DFT results

* FeNi6Pd in P-6m2: DFT-r2SCAN states at the Fermi level per eV per atom of its element (Fe 3d) 0.37, states at the Fermi level per eV per atom of its element (Ni 3d) 1.32, states at the Fermi level per eV per atom of its element (Pd 4d) 0.97
* MnRhPdAl in I-4m2: DFT-r2SCAN states at the Fermi level per eV per atom of its element (Mn 3d) 0.092, states at the Fermi level per eV per atom of its element (Rh 4d) 0.16, states at the Fermi level per eV per atom of its element (Pd 4d) 0.081, states at the Fermi level per eV per atom of its element (Al 3p) 0.19
* Ir4SrGe6 in I-42m, no. 121: DFT-r2SCAN states at the Fermi level per eV per atom of its element (Sr 4d) 0.10, states at the Fermi level per eV per atom of its element (Ir 5d) 0.15, states at the Fermi level per eV per atom of its element (Ge 4s) 0.016, states at the Fermi level per eV per atom of its element (Ge 4p) 0.15
* Al5Ga6 in C2/m, no. 12: DFT-r2SCAN states at the Fermi level per eV per atom of its element (Ga 4s) 0.096, states at the Fermi level per eV per atom of its element (Ga 4p) 0.27, states at the Fermi level per eV per atom of its element (Al 3p) 0.20
* CaLaY2S4 in P2/m: DFT-r2SCAN states at the Fermi level per eV per atom of its element (Ca 3d) 0.25, states at the Fermi level per eV per atom of its element (La 5d) 0.76, states at the Fermi level per eV per atom of its element (La 4f) 0.21, states at the Fermi level per eV per atom of its element (Y 4d) 0.78, states at the Fermi level per eV per atom of its element (S 3p) 0.062
* SnVTi6 in Amm2, no. 38: DFT-r2SCAN states at the Fermi level per eV per atom of its element (Ti 3d) 0.97, states at the Fermi level per eV per atom of its element (V 3d) 0.45, states at the Fermi level per eV per atom of its element (Sn 5s) 0.010, states at the Fermi level per eV per atom of its element (Sn 5p) 0.13
* Nb3HfCa3N8 in R-3m, no. 166: DFT-r2SCAN states at the Fermi level per eV per atom of its element (Ca 3d) 0.14, states at the Fermi level per eV per atom of its element (Hf 5d) 0.060, states at the Fermi level per eV per atom of its element (Nb 4d) 0.43, states at the Fermi level per eV per atom of its element (N 2p) 0.071
* Sn3PtPd4La2 in P-4m2, no. 115: DFT-r2SCAN states at the Fermi level per eV per atom of its element (La 5d) 0.69, states at the Fermi level per eV per atom of its element (La 4f) 0.11, states at the Fermi level per eV per atom of its element (Pd 4d) 0.27, states at the Fermi level per eV per atom of its element (Pt 5d) 0.34, states at the Fermi level per eV per atom of its element (Sn 5s) 0.044, states at the Fermi level per eV per atom of its element (Sn 5p) 0.63
* CuCaGe in Pnma, no. 62: DFT-r2SCAN states at the Fermi level per eV per atom of its element (Ca 3d) 0.22, states at the Fermi level per eV per atom of its element (Cu 3d) 0.11, states at the Fermi level per eV per atom of its element (Ge 4s) 0.018, states at the Fermi level per eV per atom of its element (Ge 4p) 0.42
* La2Pd2In in Immm: DFT-r2SCAN states at the Fermi level per eV per atom of its element (La 5d) 0.77, states at the Fermi level per eV per atom of its element (La 4f) 0.12, states at the Fermi level per eV per atom of its element (Pd 4d) 0.21, states at the Fermi level per eV per atom of its element (In 5s) 0.028, states at the Fermi level per eV per atom of its element (In 5p) 0.92
* Ni3Fe in P4/mmm, no. 123: DFT-r2SCAN states at the Fermi level per eV per atom of its element (Fe 3d) 0.53, states at the Fermi level per eV per atom of its element (Ni 3d) 1.23
* Ga4ZnCu3Y2 in P-4m2, no. 115: DFT-r2SCAN states at the Fermi level per eV per atom of its element (Y 4d) 0.70, states at the Fermi level per eV per atom of its element (Cu 3d) 0.11, states at the Fermi level per eV per atom of its element (Zn 3d) 0.014, states at the Fermi level per eV per atom of its element (Ga 4s) 0.033, states at the Fermi level per eV per atom of its element (Ga 4p) 0.35
* Ir2ZrMg in P4/mmm, no. 123: DFT-r2SCAN states at the Fermi level per eV per atom of its element (Zr 4d) 0.14, states at the Fermi level per eV per atom of its element (Ir 5d) 0.40
* Ni7Mg2Ca3 in R-3m, no. 166: DFT-r2SCAN states at the Fermi level per eV per atom of its element (Ca 3d) 0.23, states at the Fermi level per eV per atom of its element (Ni 3d) 0.85
* CoSr2O4 in C2/m, no. 12: r²SCAN+U states at the Fermi level per eV per atom of its element (Sr 4d) 0.004, states at the Fermi level per eV per atom of its element (Co 3d) 0.070, states at the Fermi level per eV per atom of its element (O 2p) 0.060
* AlVMn2 in Fm-3m, no. 225: DFT-r2SCAN states at the Fermi level per eV per atom of its element (Mn 3d) 0.33, states at the Fermi level per eV per atom of its element (V 3d) 0.42, states at the Fermi level per eV per atom of its element (Al 3p) 0.28